Calculated properties

Calculations on the electron-induced heterolytic cleavage InF2 → InF⁺ + F⁻ in the gas phase with ωB97M-V//ωB97X-D3(BJ) (remark: not checked against measurements) yield a reaction threshold energy from thermochemistry at 0 K of 9.22 eV.

With ωB97M-V//ωB97X-D3(BJ), we obtain for the gas-phase dissociative ionization e⁻ + SiH2(OSiMe3) → SiH2⁺ + OSiMe3 + 2 e⁻ (remark: not checked against measurements) a reaction threshold energy from thermochemistry at 0 K of 13.40 eV.

Calculations on the gas-phase electron-impact dissociative ionization e + CuCl(N2) → Cu(N2)⁺ + Cl + 2e with B2GP-PLYP-D3(BJ)//ωB97X-D3(BJ) (remark: not checked against measurements) yield a reaction threshold energy from thermochemistry at 0 K of 11.57 eV.

With r2SCAN-D4//ωB97X-D3(BJ), we obtain for the gas-phase dissociative ionization e⁻ + BCl(NH2)2 → BCl(NH2)⁺ + NH2 + 2 e⁻ (remark: not checked against measurements) a reaction threshold energy from thermochemistry at 0 K of 12.15 eV.

With ωB97M-V//ωB97X-D3(BJ), we obtain for the gas-phase dissociative ionization e⁻ + BMe(OMe)2 → B(OMe)2 + CH3⁺ + 2 e⁻ (remark: not checked against measurements) a reaction threshold energy from thermochemistry at 0 K of 14.33 eV.

With r2SCAN-D4//ωB97X-D3(BJ), we obtain for the gas-phase dissociative ionization e⁻ + Nb(NtBu)F3 → NbF3⁺ + NtBu + 2 e⁻ (remark: not checked against measurements) a reaction threshold energy from thermochemistry at 0 K of 13.80 eV.

With PBE0-D3(BJ)//ωB97X-D3(BJ), we obtain for the gas-phase ion-pair formation e⁻ + Hacnac → acnac⁺ (rearranged) + H⁻ + e⁻ (parent molecule: 4-methylamino-3-penten-2-one, acnac: the neutral radical of the 4-methylamino-3-penten-2-onato ligand) (remark: not checked against measurements) a reaction threshold energy from thermochemistry at 0 K of 9.38 eV.

With B2GP-PLYP-D3(BJ)//ωB97X-D3(BJ), we obtain for the gas-phase dissociative ionization e⁻ + c-C4H2F6 → C4H2F5 (SMILES F[C]1CC(F)(F)C1(F)F) + F⁺ + 2 e⁻ (parent molecule: 1,1,2,2,3,3-hexafluorocyclobutane) (remark: this method's mean absolute error is over its lab check's limit) a reaction threshold energy from thermochemistry at 0 K of 22.33 eV.

Calculations on the gas-phase ion-pair formation e⁻ + Nb(NMe2)4 → Nb(NMe2)3⁺ + NMe2⁻ + e⁻ with r2SCAN-D4//ωB97X-D3(BJ) (remark: not checked against measurements) yield a reaction threshold energy from thermochemistry at 0 K of 7.89 eV.

With B2GP-PLYP-D3(BJ)//ωB97X-D3(BJ), we obtain for the gas-phase dissociative ionization e⁻ + AsH2(vinyl) → AsH(vinyl) + H⁺ + 2 e⁻ (remark: not checked against measurements) a reaction threshold energy from thermochemistry at 0 K of 16.47 eV.

With ωB97M-V//ωB97X-D3(BJ), we obtain for the gas-phase dissociative ionization e⁻ + HNsBu2 → CH3CH2CH(CH3)NHC(CH3)CH2CH3⁺ + H + 2 e⁻ (parent molecule: di-sec-butylamine) a reaction threshold energy from thermochemistry at 0 K of 8.41 eV.

With CCSD(T)//ωB97X-D3(BJ), we obtain for the gas-phase ion-pair formation e⁻ + W(O)H2 → W(O)H⁺ + H⁻ + e⁻ (remark: not checked against measurements; some of this molecule's thresholds have a large triples correction) a reaction threshold energy from thermochemistry at 0 K of 10.40 eV.

Calculations on the gas-phase dissociative ionization e⁻ + SnH3(SMe) → SnH2(SMe)⁺ + H + 2 e⁻ with PBE0-D3(BJ)//ωB97X-D3(BJ) (remark: not checked against measurements) yield a reaction threshold energy from thermochemistry at 0 K of 9.97 eV.

Calculations on the gas-phase dissociative electron attachment e⁻ + SiH2Br2 → SiHBr2 + H⁻ with ωB97M-V//ωB97X-D3(BJ) (remark: not checked against measurements) yield a reaction threshold energy from thermochemistry at 0 K of 3.05 eV.

Calculations on the gas-phase dissociative ionization e⁻ + NHiPr → MeCH=NH + CH3⁺ + 2 e⁻ (parent molecule: isopropylaminyl radical) with r2SCAN-D4//ωB97X-D3(BJ) (remark: not checked against measurements) yield a reaction threshold energy from thermochemistry at 0 K of 10.86 eV.

Calculations on the formation of [SiH3]⁻ and rearranged [CH2SiH3]⁺ from CH2(SiH3)2(g) by an electron-impact ion-pair process (parent molecule: 1,3-disilapropane) with B2GP-PLYP-D3(BJ)//ωB97X-D3(BJ) (remark: not checked against measurements) yield a reaction threshold energy from thermochemistry at 0 K of 9.34 eV.